Calculated properties

Formula; System; Theory; Remark; Quadrupole coupling C_Q of ¹¹⁵In [MHz]; Field-gradient asymmetry η
amorphous InGaZnO₄ cooled from the melt at 3 K/ps; "In atom (with a share of the trapped electrons; neighbours O at 2.12, 2.22, 2.27 and 2.28 Å; nearest metal In at 2.82 Å; 4.11 Å from the defect) at interstitial H (charge -1; as a hydroxyl; nearest metals In at 2.3 Å, Ga at 2.5 Å, In at 2.5 Å, Ga at 2.8 Å and Zn at 3.0 Å)"; r2SCAN; "such values missed their lab check, which had only other elements; a learned potential made the glass; metals trap two of the electrons, and in HSE06 such forms are almost never as stable as charge +1"; -366; 0.28